First-principles data

Within TPSS, hexagonal ordered Ta0.5Nb0.5S2 in P-6m2 (remark: doubtful: it includes the strain energy of another functional's geometry) is found to have a formation energy per atom of -1.03 eV per atom.

Within TPSS, Sn7Ge2Si7 in P3m1 (remark: doubtful: it includes the strain energy of another functional's geometry) is found to have a formation energy per atom of 0.17 eV per atom.

hexagonal iron telluride in P6_3/mmc (relaxed from Pnma) was studied in DFT (LDA) (remark: doubtful: it includes the strain energy of another functional's geometry), where its formation energy per atom equals -0.05 eV per atom.

Within PBE+U, cubic K3VO3 in P2_13 is found to have a formation energy per atom of -1.88 eV per atom.

Within WC, monoclinic Nb2WCN2 in Pm (remark: doubtful: it includes the strain energy of another functional's geometry) is found to have a formation energy per atom of -0.76 eV per atom.

Within DFT-PBE, hexagonal MgCuO2 in P-6m2 is found to have a formation energy per atom of -1.59 eV per atom.

Within DFT-PBE, cubic La2MnCoO6 is found to have a formation energy per atom of -2.42 eV per atom.

trigonal ordered In0.5Al0.5As0.5Sb0.5 in P3m1 was studied in MACE-MPA-0 (machine-learned potential), where its formation energy per atom equals -0.23 eV per atom.

cubic CsTlF3 in Pm-3m was studied in DFT-PBE, where its formation energy per atom equals -2.18 eV per atom.

orthorhombic WMo2VS8 in Imm2 was studied in rev-vdW-DF2, where its formation energy per atom equals -1.02 eV per atom.

Within MACE-MPA-0 (machine-learned potential), Y2TiO5 in Cmcm is found to have a formation energy per atom of -3.50 eV per atom.

tetragonal ZnNi2O4 in I4_1/a was studied in PBE+U, where its formation energy per atom equals -1.24 eV per atom.